harmonic transition-state theory on RPBE//rev-vdW-DF2 predicts that the surface reaction HCOOH* → HCO* + OH* on Ru(10-15) precovered with 1.8 PhEt/nm² (1.69 nm² cell, PhEt: ethylbenzene) (remark: any barrier to entering the layer is left out) has a decadic logarithm of the reactive sticking coefficient at 300 °C in the absence of blocking by the layer of -6.3.